Task: estimate the G₀W₀@HSE06 result for La<sub>10</sub>OSe<sub>14</sub> (space group I4<sub>1</sub>/acd) (at the r2SCAN+rVV10 geometry).
Answer: calculated E<sub>g</sub>^dir 2.79 eV

Q: What does revTPSS give for hexagonal GaInO<sub>3</sub> (space group P6<sub>3</sub>/mmc)?
A: The ΔE<sub>f</sub> is -1.76 eV per atom.

Q: What does r²SCAN give for cyanospinel K<sub>2</sub>CdC<sub>4</sub>N<sub>4</sub>?
A: The C<sub>33</sub> is 21.9 GPa, the C<sub>44</sub> is 2.5 GPa and the C<sub>66</sub> is 2.5 GPa.

Q: What does optB86b-vdW give for Mo<sub>2</sub>N (space group I4<sub>1</sub>/amd)?
A: The C<sub>33</sub> is 404 GPa, the C<sub>44</sub> is 54.1 GPa and the C<sub>66</sub> is 152 GPa.